First-principles data

r2SCAN predicts that Y$_{4}$InC$_{2}$Bi (P-6m2) has a d$_{NN}$(Y–C) of 2.47 angstrom, a d$_{NN}$(Y–Bi) of 3.35 angstrom and a d$_{NN}$(Y–In) of 3.38 angstrom.
r2SCAN+rVV10 predicts that Sr2GaSnBi (Pmmn) has a d$_{NN}$(Ga–Sn) of 2.69 angstrom, a d$_{NN}$(Ga–Bi) of 2.73 angstrom and a d$_{NN}$(Sr–Bi) of 3.41 angstrom.
r2SCAN gives Ca$_{8}$RhAg$_{2}$ (C2/m) a d$_{NN}$(Ca–Rh) of 2.75 angstrom and a d$_{NN}$(Ca–Ag) of 3.05 angstrom.
r2SCAN gives EuZrF$_{7}$ (P2$_{1}$) a d$_{NN}$(Zr–F) of 2.01 angstrom and a d$_{NN}$(Eu–F) of 2.22 angstrom.
r2SCAN predicts that Ir$_{5}$CuGa$_{4}$ (P4/mmm) has a d$_{NN}$(Ir–Ga) of 2.54 angstrom and a d$_{NN}$(Ir–Cu) of 2.61 angstrom.
r2SCAN+rVV10 predicts that KGeVSe₃ (P2₁/m, #11) has a d$_{NN}$(Ge–Se) of 2.42 angstrom, a d$_{NN}$(V–Se) of 2.44 angstrom and a d$_{NN}$(K–Se) of 3.28 angstrom.
r2SCAN gives TiNi$_{15}$Ge$_{4}$ (P4/mmm) a shortest Ni–Ni bond length of 2.49 angstrom, a d$_{NN}$(Ni–Ge) of 2.50 angstrom and a d$_{NN}$(Ti–Ni) of 2.51 angstrom.
r2SCAN gives Y$_{2}$PdN$_{2}$ (I4/mmm) a d$_{NN}$(Pd–N) of 2.11 angstrom and a d$_{NN}$(Y–N) of 2.30 angstrom.
r2SCAN gives Sc$_{2}$ZrRu$_{3}$Ge$_{3}$ (Amm2) a d$_{NN}$(Ru–Ge) of 2.47 angstrom, a d$_{NN}$(Sc–Ge) of 2.74 angstrom and a d$_{NN}$(Zr–Ge) of 2.77 angstrom.
r2SCAN gives Ca$_{4}$CeN$_{4}$ (C2/m) a d$_{NN}$(Ca–N) of 2.37 angstrom and a d$_{NN}$(Ce–N) of 2.42 angstrom.
r2SCAN gives ScZr$_{2}$ (C2/c) a shortest Zr–Zr bond length of 3.16 angstrom and a d$_{NN}$(Sc–Zr) of 3.18 angstrom.
r2SCAN predicts that YAuSi2 (Cmcm) has a shortest Si–Si bond length of 2.29 angstrom, a d$_{NN}$(Au–Si) of 2.49 angstrom and a d$_{NN}$(Y–Si) of 3.02 angstrom.
r2SCAN gives Mg$_{2}$Ag$_{7}$Sn$_{2}$Sb (Cmmm) a d$_{NN}$(Mg–Ag) of 2.83 angstrom, a d$_{NN}$(Ag–Sn) of 2.86 angstrom and a d$_{NN}$(Ag–Sb) of 2.96 angstrom.
r2SCAN+rVV10 gives LaYPSe (R3m) a d$_{NN}$(Y–P) of 2.81 angstrom, a d$_{NN}$(La–P) of 2.93 angstrom and a d$_{NN}$(Y–Se) of 2.95 angstrom.
r2SCAN predicts that beta-BaZn$_{2}$P$_{2}$ has a d$_{NN}$(Zn–P) of 2.47 angstrom and a d$_{NN}$(Ba–P) of 3.40 angstrom.
r2SCAN predicts that Ba3Sr2Ca8 (C2/m) has a shortest Ca–Ca bond length of 3.50 angstrom, a d$_{NN}$(Sr–Ca) of 3.74 angstrom and a d$_{NN}$(Ba–Ca) of 3.90 angstrom.
r2SCAN+U gives NaUI4Cl2 (C2) a d$_{NN}$(U–Cl) of 2.54 angstrom, a d$_{NN}$(Na–Cl) of 2.90 angstrom and a d$_{NN}$(U–I) of 2.93 angstrom.
r2SCAN+rVV10 predicts that Ba$_{2}$Cd$_{2}$O$_{2}$TeSe (P3m1) has a d$_{NN}$(Cd–O) of 2.12 angstrom, a d$_{NN}$(Ba–O) of 2.59 angstrom, a d$_{NN}$(Cd–Se) of 2.69 angstrom and a d$_{NN}$(Cd–Te) of 2.80 angstrom.
r2SCAN+rVV10 gives PF$_{5}$ (phosphorus(V) fluoride) (I4/m) a d$_{NN}$(P–F) of 1.56 angstrom.
r2SCAN gives Cu$_{3}$GeS$_{4}$ (Pmn2$_{1}$) a d$_{NN}$(Ge–S) of 2.25 angstrom and a d$_{NN}$(Cu–S) of 2.26 angstrom.
r2SCAN gives Mg$_{2}$ZnGa$_{3}$ (Cm) a shortest Ga–Ga bond length of 2.51 angstrom, a d$_{NN}$(Zn–Ga) of 2.57 angstrom and a d$_{NN}$(Mg–Ga) of 2.70 angstrom.
r2SCAN+rVV10 predicts that CsPmMgTe$_{3}$ (P2$_{1}$/m) has a d$_{NN}$(Mg–Te) of 2.74 angstrom, a d$_{NN}$(Pm–Te) of 3.08 angstrom and a d$_{NN}$(Cs–Te) of 3.80 angstrom.
r2SCAN predicts that Sc₂Ru₅ZnB₂ (P4/mbm, #127) has a d$_{NN}$(Ru–B) of 2.17 angstrom, a d$_{NN}$(Ru–Zn) of 2.59 angstrom and a d$_{NN}$(Sc–B) of 2.63 angstrom.
r2SCAN+rVV10 predicts that BaAg$_{2}$SnTe$_{3}$Se (P1) has a d$_{NN}$(Sn–Se) of 2.56 angstrom, a d$_{NN}$(Ag–Se) of 2.60 angstrom, a d$_{NN}$(Ag–Te) of 2.73 angstrom, a d$_{NN}$(Sn–Te) of 2.75 angstrom and a d$_{NN}$(Ba–Se) of 3.45 angstrom.
r2SCAN+rVV10 gives CsRb$_{2}$LaCl$_{6}$ (R3) a d$_{NN}$(La–Cl) of 2.80 angstrom, a d$_{NN}$(Rb–Cl) of 3.19 angstrom and a d$_{NN}$(Cs–Cl) of 3.34 angstrom.
r2SCAN+rVV10 gives C$_{12}$H$_{10}$Cu$_{3}$I$_{3}$N$_{6}$ (P-1) a d$_{NN}$(N–H) of 1.02 angstrom, a d$_{NN}$(C–H) of 1.08 angstrom, a d$_{NN}$(C–N) of 1.32 angstrom, a shortest C–C bond length of 1.38 angstrom, a d$_{NN}$(Cu–N) of 1.94 angstrom and a shortest Cu–Cu bond length of 2.50 angstrom.
r2SCAN predicts that Ti$_{2}$Cu$_{4}$GaAl (P4/mmm) has a d$_{NN}$(Cu–Al) of 2.58 angstrom, a d$_{NN}$(Ti–Cu) of 2.58 angstrom and a d$_{NN}$(Cu–Ga) of 2.59 angstrom.
r2SCAN+U+rVV10 gives CoAl$_{2}$Br$_{8}$ (C2/m) a d$_{NN}$(Al–Br) of 2.26 angstrom and a d$_{NN}$(Co–Br) of 2.59 angstrom.
r2SCAN gives Sr$_{2}$Pt$_{2}$Zn (C2/c) a d$_{NN}$(Pt–Zn) of 2.61 angstrom and a d$_{NN}$(Sr–Pt) of 3.14 angstrom.
r2SCAN predicts that TiMo$_{2}$Sn (Ama2) has a d$_{NN}$(Ti–Mo) of 2.54 angstrom, a shortest Mo–Mo bond length of 2.57 angstrom and a d$_{NN}$(Ti–Sn) of 2.83 angstrom.
r2SCAN predicts that Ti$_{8}$FeNi$_{3}$ (P4/mmm) has a d$_{NN}$(Ti–Fe) of 2.56 angstrom and a d$_{NN}$(Ti–Ni) of 2.60 angstrom.
r2SCAN gives CaLaMgIn (F-43m) a d$_{NN}$(Ca–In) of 3.39 angstrom, a d$_{NN}$(Ca–Mg) of 3.39 angstrom and a d$_{NN}$(La–Mg) of 3.39 angstrom.